Calculated properties

At the vdW-DF-cx level, Cl$_{\mathrm{Se}}$ (site 2 of 10) in a sheet of TiZrHf$_{3}$Se$_{10}$ (1-in-20 replacement) shows a work function of 5.2 eV.
According to PBEsol, the Cr$_{4}$W(110) surface [I4/m, #87] (9.2 Å thin film) has a work function of 3.9 eV.
At the r²SCAN level, the Rh$_{3}$Ti$_{2}$(001) surface [I4/mmm, #139] (14.9 Å thin film) shows a work function of 4.2 eV.
At the vdW-DF3-opt1 level, the In$_{3}$Au$_{2}$PtY$_{3}$(10$\bar{1}$0) surface [P$\bar{6}$2m, #189] (19.9 Å thin film) shows a work function of 3.7 eV.